Computed values

## a-InGaZnO$_4$ at a low density of 5.53 g/cm³, Ga atom (neighbours O at 1.83, 1.83 and 1.86 Å; H at 1.64 Å; nearest metal Zn at 3.09 Å; 1.64 Å from the defect) at an O vacancy holding two H (charge +2; as one H on metal and a hydroxyl; the missing O was bonded to 1 Ga and 2 Zn; nearest metals Ga at 2.1 Å, Zn at 2.2 Å, Zn at 2.5 Å, Zn at 3.3 Å and Ga at 3.9 Å)
LAK on r²SCAN geometries results
remark: such values missed their lab check; a learned potential made the glass
⁷¹Ga NMR quadrupolar coupling parameter C_Q: -12.4 MHz
EFG asymmetry parameter η: 0.40